## Ba$_3$Ca$_3$Au$_2$Si in P$\bar{6}$2m, no. 189
DFT (r2SCAN) results
net spin moment: 0.00 μ_B/atom